{"formula": "CoCrAs2", "sg": "Pmn21", "case": "(100) surface, 6.9 Å film", "xc": "PBEsol+DMFT", "largest local d moment surviving at long times in the paramagnet [μ_B]": 3.707, "largest equal-time local magnetic moment of any d shell [μ_B]": 3.898}
{"formula": "TaVO5", "sg": "#62", "case": "carbon dopant on an oxygen site (site 3 of 4), on 1 of 20 sublattice sites", "xc": "PBEsol+DMFT", "largest local d moment surviving at long times in the paramagnet [μ_B]": 0.288, "largest equal-time local magnetic moment of any d shell [μ_B]": 1.536}
{"formula": "Fe2Si", "sg": "#164", "xc": "PBEsol+DMFT", "largest local d moment surviving at long times in the paramagnet [μ_B]": 2.298, "largest equal-time local magnetic moment of any d shell [μ_B]": 2.570}
{"formula": "TaV5W6", "sg": "Immm", "xc": "PBEsol+DMFT", "largest local d moment surviving at long times in the paramagnet [μ_B]": 0.121, "largest equal-time local magnetic moment of any d shell [μ_B]": 1.787, "QP mass enhancement": 1.101}
{"formula": "VNbO4", "sg": "Pmma", "xc": "PBEsol+DMFT", "largest local d moment surviving at long times in the paramagnet [μ_B]": 1.545, "largest equal-time local magnetic moment of any d shell [μ_B]": 2.013}
{"formula": "Ni4Cu5", "sg": "#139", "xc": "PBEsol+DMFT", "largest local d moment surviving at long times in the paramagnet [μ_B]": 0.241, "largest equal-time local magnetic moment of any d shell [μ_B]": 0.996}
{"formula": "CdCN2", "sg": "#166", "case": "vanadium dopant on a cadmium site, with 25% vanadium", "xc": "PBEsol+DMFT", "largest local d moment surviving at long times in the paramagnet [μ_B]": 2.964, "largest equal-time local magnetic moment of any d shell [μ_B]": 3.063}
{"formula": "Sc4CoZnGa2", "sg": "#166", "xc": "PBEsol+DMFT", "largest local d moment surviving at long times in the paramagnet [μ_B]": 0.791, "largest equal-time local magnetic moment of any d shell [μ_B]": 1.605}
{"formula": "W2FeB2", "sg": "#127", "case": "selenium dopant on a boron site, on 1 of 12 sublattice sites", "xc": "PBEsol+DMFT", "largest local d moment surviving at long times in the paramagnet [μ_B]": 1.486, "largest equal-time local magnetic moment of any d shell [μ_B]": 2.125}
{"formula": "LaCr2Si2C", "sg": "#123", "case": "neutral vacancy on the lanthanum sublattice, 24 atoms per supercell", "xc": "PBEsol+DMFT", "largest local d moment surviving at long times in the paramagnet [μ_B]": 0.747, "largest equal-time local magnetic moment of any d shell [μ_B]": 2.052}
{"formula": "ZrCo2As2", "sg": "#129", "xc": "PBEsol+DMFT", "largest local d moment surviving at long times in the paramagnet [μ_B]": 0.379, "largest equal-time local magnetic moment of any d shell [μ_B]": 1.401, "QP mass enhancement": 1.571}
{"formula": "CuP2O4H4", "sg": "P21/c", "case": "Si substituting for P, 12.5% Si", "xc": "PBEsol+DMFT", "largest local d moment surviving at long times in the paramagnet [μ_B]": 0.942, "largest equal-time local magnetic moment of any d shell [μ_B]": 0.977}
{"formula": "Cu4CrSe4", "sg": "I-42m", "xc": "PBEsol+DMFT", "largest local d moment surviving at long times in the paramagnet [μ_B]": 2.863, "largest equal-time local magnetic moment of any d shell [μ_B]": 3.333}
{"formula": "Fe3Al2B2", "sg": "#65", "xc": "PBEsol+DMFT", "largest local d moment surviving at long times in the paramagnet [μ_B]": 0.623, "largest equal-time local magnetic moment of any d shell [μ_B]": 1.775, "QP mass enhancement": 1.836}
{"formula": "Cu4MnTe4", "sg": "I-42m", "case": "(001) surface, 11.8 Å film", "xc": "PBEsol+DMFT", "largest local d moment surviving at long times in the paramagnet [μ_B]": 3.731, "largest equal-time local magnetic moment of any d shell [μ_B]": 3.858}
{"formula": "scheelite ScVO4", "case": "nickel dopant on a vanadium site, on 1 of 4 sublattice sites", "xc": "PBEsol+DMFT", "largest local d moment surviving at long times in the paramagnet [μ_B]": 0.688, "largest equal-time local magnetic moment of any d shell [μ_B]": 1.417}
{"formula": "FeCoAl2", "sg": "#141", "xc": "PBEsol+DMFT", "largest local d moment surviving at long times in the paramagnet [μ_B]": 0.467, "largest equal-time local magnetic moment of any d shell [μ_B]": 1.660}
{"formula": "(100) NiHfAs2 surface", "sg": "#129", "case": "film 3.8 angstroms in thickness", "xc": "PBEsol+DMFT", "largest local d moment surviving at long times in the paramagnet [μ_B]": 0.101, "largest equal-time local magnetic moment of any d shell [μ_B]": 1.001, "QP mass enhancement": 1.193}
{"formula": "infinite-layer CaCuO2", "case": "indium dopant on a calcium site, on 1 of 8 sublattice sites", "xc": "PBEsol+DMFT", "largest local d moment surviving at long times in the paramagnet [μ_B]": 0.145, "largest equal-time local magnetic moment of any d shell [μ_B]": 0.728}
{"formula": "CrPd9Ag2", "sg": "#123", "case": "cadmium dopant on a palladium site (site 1 of 4), on 1 of 18 sublattice sites", "xc": "PBEsol+DMFT", "remark": "not the ground state", "largest local d moment surviving at long times in the paramagnet [μ_B]": 4.240, "largest equal-time local magnetic moment of any d shell [μ_B]": 4.337}
{"formula": "Ti3Au2In", "sg": "#123", "case": "neutral indium self-interstitial, 24 atoms per supercell", "xc": "PBEsol+DMFT", "largest local d moment surviving at long times in the paramagnet [μ_B]": 0.503, "largest equal-time local magnetic moment of any d shell [μ_B]": 1.720}
{"formula": "MnPO4", "sg": "#62", "case": "titanium dopant on a manganese site, with 25% titanium", "xc": "PBEsol+DMFT", "remark": "not the ground state", "largest local d moment surviving at long times in the paramagnet [μ_B]": 4.802, "largest equal-time local magnetic moment of any d shell [μ_B]": 4.822}
{"formula": "MnGa12", "sg": "#204", "case": "copper dopant on a manganese site, on 1 of 4 sublattice sites", "xc": "PBEsol+DMFT", "largest local d moment surviving at long times in the paramagnet [μ_B]": 1.977, "largest equal-time local magnetic moment of any d shell [μ_B]": 2.718}
{"formula": "Fe3GeTe2", "sg": "#194", "case": "neutral tellurium self-interstitial, 36 atoms per supercell", "xc": "PBEsol+DMFT", "largest local d moment surviving at long times in the paramagnet [μ_B]": 2.203, "largest equal-time local magnetic moment of any d shell [μ_B]": 2.528}